a single Al adatom on Cu(110) under 1.5% of biaxial compression by r2SCAN+rVV10 (remark: this method missed its lab check on metal adatoms) => E_b of the adatom relative to the free atom (negative = bound) -4.096 eV
a single Co adatom on Rh(111) under 3% of biaxial compression by r2SCAN+rVV10 (remark: this method missed its lab check on metal adatoms; the slab's magnetism may be an artefact) => E_b of the adatom relative to the free atom (negative = bound) -3.762 eV
W adatom on pseudomorphic 2 ML Mo/Ru(0001) by r2SCAN+rVV10 (remark: this method missed its lab check on metal adatoms; the adatom is partly embedded, or the surface buckles under it; the added element's arrangement is assumed) => E_b of the adatom relative to the free atom (negative = bound) -6.171 eV
single Al self-adatom on Al(111) under 1.5% biaxial compression by DFT (PBEsol) (remark: the same calculation in r2SCAN+rVV10 missed its lab check on metal adatoms) => E_b of the adatom relative to the free atom (negative = bound) -2.885 eV